Computed values

Calculations on orthorhombic N2 Ru1 (space group Pnnm, orthorhombic) (at 3 GPa) with PBEsol yield a first-shell Ru bond distance (max.) of 2.076 Å and a relative volume variation of -0.899 %.

Calculations on Cd3Mg3S4Te2 (space group P3m1) with HSE06 yield a theoretical minimum direct band gap of 1.518 eV and a hole effective mass (harmonic mean over directions) of 0.489 m_e.

Calculations on Hg2Zn3S2Te3 (space group Imm2) (+1% uniaxial strain along [100]) with PBEsol (remark: without LO-TO splitting) yield a maximum zone-center phonon frequency (no LO-TO splitting) of 264 cm⁻¹.

Calculations on orthorhombic In2 P3 S3 Tl3 (space group Pmm2, orthorhombic) with MS1 yield a me* of 0.08 m_e.

Calculations on tetragonal Mg1 P2 Pb1 (space group I-42d, tetragonal) with GLLB-SC yield a theoretical minimum direct band gap of 1.211 eV.

Calculations on Ag2ZnSnS3Se (space group Cm) with PBEsol yield a GH of 17.99 GPa, a Hill-averaged Young's modulus of 49.26 GPa, a Poisson's ratio (Voigt–Reuss–Hill average) of 0.369, an aggregate compressional wave velocity VP of 4.092 km s⁻¹, a shear sound speed (polycrystalline) of 1.862 km s⁻¹ and an elastic Debye temperature θD of 219.7 K.

Calculations on tetragonal Al5 As4 Sb1 (space group I-4m2, tetragonal) with PBEsol+D3(BJ) yield a theoretical electronic band gap of 1.09 eV.

Calculations on tetragonal Bi1 K2 Mg2 Sb1 (space group P4mm, tetragonal) with r2SCAN yield a D_calc of 3.868 g/cc, an average distance from each atom to its closest neighbor of 3.179 Å, a lattice parameter a of 4.856 Å, a c of 8.332 Å and a mean K-site bond distance (CN = 13) of 3.883 Å.